1. Ti8GaC4 (space group #87): GGA-PBEsol enthalpy of formation -0.73 eV atom⁻¹